compound, space group, method, interband imaginary permittivity ε″ at 3 eV, interband imaginary permittivity ε″ at 5 eV
Ga2 Sc3 Zn1, P-3m1, DFT-r2SCAN, 15, 7.9